Simulation summary

Q: What does r²SCANh give for Cs4MgAsP in R3m?
A: The E_mix (ref. Cs4MgAs2 and Cs4MgP2, both R-3m) is 0.614 meV/atom.